DFT (r2SCAN) run on monoclinic TaCuO₃ (C2/m) finished: m*_DOS,e = 7.63 m₀, valence-band DOS effective mass = 17.25 m₀, smallest splitting between the lowest and next conduction bands near the conduction band minimum = 0.28 eV, electron effective mass in the lightest direction = 2.01 m₀, maximum directional electron effective mass = 28.34 m₀, absolute CBM offset between spin channels = 0.00 eV
DFT (r2SCAN) run on orthorhombic HfSiTe₄ (Cmc2₁) finished: m*_DOS,e = 0.88 m₀, valence-band DOS effective mass = 0.63 m₀, r²SCAN mean hole effective mass mh* = 0.57 m₀, smallest splitting between the lowest and next conduction bands near the conduction band minimum = 0.00 eV, electron effective mass in the lightest direction = 0.36 m₀, maximum directional electron effective mass = 0.58 m₀